At the DFT-r2SCAN level, Sc4CSe2S (P2/m, monoclinic) shows a nearest neighbours (Sc–C) of 2.31 Å, a nearest neighbours (Sc–S) of 2.56 Å and a nearest neighbours (Sc–Se) of 2.67 Å.